r²SCAN gives hexagonal Ba₅Ga₅Pb (P6̄m2, No. 187) an absorption cross section per unit volume of a small sphere in water from 400 to 700 nm of 14 μm²/μm³ and an absorption cross section per unit volume of a small sphere in water from 700 to 1350 nm of 4.5 μm²/μm³. r²SCAN predicts that MoFe4Rh (F-43m) has an EFG tensor eigenvalue V_zz for Mo of 0.00 ×10²¹ V/m², an EFG tensor eigenvalue V_zz for Fe of -5.34 ×10²¹ V/m², a η_Q(Fe) of 0.00 and an EFG tensor eigenvalue V_zz for Rh of 0.00 ×10²¹ V/m². r²SCAN gives tetragonal Hf₅Co₄Ru (P4/mmm, No. 123) a ρλ figure of merit along the worst transport axis of 23.0 ×10⁻¹⁶ Ω m² and a charge-current spin polarization P_j of 51 %. r²SCAN gives triclinic TlTiHF₆ (P1, No. 1) a cell volume per atom of 14.8 Å³/atom. r²SCAN predicts that hexagonal Y₄SnGeN₂ (P6̄m2, No. 187) has a distance between the nearest yttrium and nitrogen atoms of 2.42 Å, a distance between the nearest yttrium and germanium atoms of 3.01 Å and a distance between the nearest yttrium and tin atoms of 3.23 Å. r²SCAN predicts that tetragonal TiPt₃Zn₂ (P4/mmm, No. 123) has a computed band gap in the presence of spin-orbit coupling of 0.00 eV. r²SCAN gives monoclinic Na₃BiV₂O₈ (P2₁/c, No. 14) an enthalpy of formation of -2.27 eV per atom. r²SCAN predicts that cubic HfZrNb₄ (F4̄3m, No. 216) has a mean Bader basin volume V_Bader of Hf of 18.0 Å3, a mean Bader basin volume V_Bader of Zr of 17.0 Å3 and a mean Bader basin volume V_Bader of Nb of 21.2 Å3. r²SCAN predicts that tetragonal LaCuNb₂O₇Cl (P4/mmm, No. 123) has a distance between the nearest niobium and oxygen atoms of 1.78 Å, a distance between the nearest copper and oxygen atoms of 1.82 Å, a distance between the nearest lanthanum and oxygen atoms of 2.66 Å and a distance between the nearest copper and chlorine atoms of 2.73 Å. HSE06 gives monoclinic Li₂ZnSiSe₄ (Pc, No. 7) a computed energy band gap of 3.76 eV. r2SCAN+rVV10 predicts that triclinic S₂BrCl (P1, No. 1) has an E_above_hull of 25 meV/atom, a cohesive energy of 2.37 eV per atom and a density ρ of 2.51 g cm⁻³. r²SCAN predicts that Sc4Pt3In (P4/mmm) has an interband contribution to ε_2 at 0.5 eV of 74, an interband contribution to ε_2 at 0.75 eV of 36, an interband contribution to ε_2 at 1 eV of 22, an interband contribution to ε_2 at 1.25 eV of 12, an interband contribution to ε_2 at 1.5 eV of 7.7 and an interband contribution to ε_2 at 2 eV of 6.0. r2SCAN+U+rVV10 gives rhombohedral Rb₃CrBr₆ (R3̄c, No. 167) an average chromium spin moment with its induced spin polarisation included of 3 Bohr magnetons. r²SCAN predicts that orthorhombic SrPdCu (Imma, No. 74) has a modulus of elasticity in shear of 28.1 GPa, a Young modulus of 75.0 GPa, a transverse contraction ratio of 0.33, a density ρ of 7.35 g cm⁻³, a bulk modulus −V(∂P/∂V) of 75.2 GPa and a universal anisotropy factor A_U of 0.37. HSE06 predicts that monoclinic Na₃BiPu₂Te₆ (C2/m, No. 12) has a computed energy band gap of 1.95 eV. r²SCAN predicts that Ti3RhGa2 (P4/mmm) has a ρλ figure of merit along the worst transport axis of 17.0 ×10⁻¹⁶ Ω m².